Simulation summary

formula	symmetry	method	result
C3H7MgNO7	#19	r2SCAN+rVV10	H–O nearest-neighbor distance 1.00 Å; N–H nearest-neighbor distance 1.04 Å; H–C nearest-neighbor distance 1.10 Å; C–O nearest-neighbor distance 1.25 Å; Mg–O nearest-neighbor distance 2.04 Å
BiCrI6	#5	r2SCAN+U+rVV10	Cr–I nearest-neighbor distance 2.76 Å; Bi–I nearest-neighbor distance 3.06 Å
Tl2HgTcCl8	P-1	r2SCAN+rVV10	Hg–Cl nearest-neighbor distance 2.29 Å; Tc–Cl nearest-neighbor distance 2.36 Å; Tl–Cl nearest-neighbor distance 3.11 Å
PbGe(BO3)2	#148	DFT-r2SCAN	B–O nearest-neighbor distance 1.38 Å; Ge–O nearest-neighbor distance 1.89 Å; Pb–O nearest-neighbor distance 2.57 Å
CeNi4Al	#65	DFT-r2SCAN	Ni–Al nearest-neighbor distance 2.42 Å; minimum Ni–Ni interatomic distance 2.47 Å; Ce–Ni nearest-neighbor distance 2.72 Å
SrScIr4	#216	DFT-r2SCAN	minimum Ir–Ir interatomic distance 2.65 Å; Sc–Ir nearest-neighbor distance 3.12 Å; Sr–Ir nearest-neighbor distance 3.12 Å
MnNi6Ir	#123	DFT-r2SCAN	minimum Ni–Ni interatomic distance 2.51 Å; Mn–Ni nearest-neighbor distance 2.52 Å; Ni–Ir nearest-neighbor distance 2.52 Å
TbCuB5O10	#72	r2SCAN+U	B–O nearest-neighbor distance 1.34 Å; Cu–O nearest-neighbor distance 1.97 Å; Tb–O nearest-neighbor distance 2.27 Å
PaIBr6	#12	r2SCAN+rVV10	Pa–Br nearest-neighbor distance 2.66 Å; I–Br nearest-neighbor distance 2.70 Å
MnCo3Ga2	Cmmm	DFT-r2SCAN	Co–Ga nearest-neighbor distance 2.43 Å; Mn–Co nearest-neighbor distance 2.49 Å
Bi2TeSI2	#6	r2SCAN+rVV10	Bi–S nearest-neighbor distance 2.69 Å; Bi–Te nearest-neighbor distance 3.01 Å; Bi–I nearest-neighbor distance 3.24 Å
Y3S2	#166	DFT-r2SCAN	Y–S nearest-neighbor distance 2.75 Å